Computed values

With DFT-PBE, we obtain for GeSi2O6 (C2) (+4.5% shear strain between [100] and [010]) an electron effective mass of 0.54 m0.